Simulation summary

DD-PBE0 on HSE06 geometries gives the vacancy–C complex (V_Si–C_Si) in low quartz (SiO₂) (charge -3, spin 1/2, about C1 symmetry, nucleus: O with 1 Si at 1.60 Å, with the most spin) (remark: HSE06, which gave the structure, may spread the hole too far) an isotropic ¹⁷O hyperfine coupling a of -98.3 MHz, an axial ¹⁷O hyperfine coupling b (A∥ = a + 2b) of -106 MHz, a quadrupole coupling eQVzz/h of ¹⁷O of -11.4 MHz and a net spin on the atom (in its Voronoi cell) of 0.685 electrons.